Computed values

formula & space group & case & method & remark & result \\
\hline
CaCoF4 & C2/c, monoclinic & - & PBE+U & - & lattice parameter a 11.69 Å; b 5.400 Å; unit cell dimension c 5.416 Å; conventional unit cell angle β 114.9 degrees \\
MnBi2S2Te2 & - & sheet & PBEsol & doubtful & electron affinity (EA) 3.98 eV \\